Calculated properties

* NaLaTi2O6 (sodium lanthanum titanate) (space group Pmn21, no. 31), neutral Li interstitial (Li_i), 40-atom cell, from the pure elements: hybrid DFT (HSE06) (remark: doubtful: it includes the strain energy of another functional's geometry) formation energy 0.40 eV
* Pb6S2SeTe3 (space group C2, no. 5), neutral O interstitial (O_i), 36-atom cell, from the pure elements: DFT-PBEsol formation energy 0.28 eV
* ScPt5Si (space group P4/mmm), neutral Pt interstitial, 28-atom cell, from the pure elements: DFT (r2SCAN) formation energy 3.31 eV
* BaFeRhP2 (space group I-4m2, no. 119), neutral antisite Fe on the Rh sublattice (Fe_Rh), 25-atom cell, from the pure elements: PET-OMat-S (machine-learned potential) formation energy 0.17 eV
* Nb7Rh (space group R-3m), neutral Rh-on-Nb antisite (site 1 of 3), 32-atom cell, Nb-rich: hybrid DFT (HSE06) (remark: doubtful: it includes the strain energy of another functional's geometry) formation energy 1.09 eV
* coldwellite (Pd3Ag2S), neutral antisite Ag on the Pd sublattice (Ag_Pd), 24-atom cell, from the pure elements: DFT (r2SCAN) formation energy 0.85 eV
* TiRhPdGa (space group I-4m2, no. 119), neutral antisite Ti on the Ga sublattice (Ti_Ga), 32-atom cell, from the pure elements: optB88-vdW (remark: doubtful: it includes the strain energy of another functional's geometry) formation energy 0.64 eV
* HfSeHBr, neutral missing Hf atom (v_Hf) in a sheet, 36-atom cell, from the pure elements: r2SCAN+SOC formation energy 7.84 eV